Calculated properties

- ZnMgSSe(11-20) (P3m1, No. 156), 8.1 Å film: HSE06@PBE E<sub>vac</sub> − E<sub>CBM</sub> 3.32 eV
- TaTi3Si4 (Pmmm): PBEsol electronic density of states near the Fermi level (within about 0.4 eV) 0.590 states/eV per atom
- Si<sub>2</sub>GeN<sub>4</sub> (Imma, No. 74), neutral Si vacancy (4-fold site), 28-atom cell, from the pure elements: PBE+D3(BJ) (remark: doubtful: it includes the strain energy of another functional's geometry) formation energy E<sub>f</sub> 9.69 eV
- Li6Cl4IBr (Cmmm): r2SCAN+D3(BJ) average volume per atom 18.9 Å3/atom
- GaIn<sub>4</sub>As<sub>2</sub>Sb<sub>3</sub> (Cm, No. 8): PBEsol a-axis lattice constant 14.67 Å, lattice parameter b 4.444 Å, c-axis lattice parameter 10.86 Å, mass per unit volume 5.638 g/cm3, average nearest-neighbor distance 2.626 Å, angle β between the conventional lattice vectors a and c 119.7 °
- PdZrWS6 (Cm), Cl substituting for S (site 3 of 6), 1 in 18: MACE-MPA-0 (machine-learned potential) (remark: doubtful: it includes the strain energy of another functional's geometry) substitutional energy -1.03 eV
- CdPb<sub>3</sub>Te<sub>4</sub> (R-3m, No. 166), In at the Cd position, 1 in 4: PBEsol substitutional energy 0.18 eV
- TiHfN (Cmmm, No. 65), Zr at the Hf position, 1 in 8: r2SCAN electronic density of states near the Fermi level (within about 0.4 eV) 0.434 states/eV per atom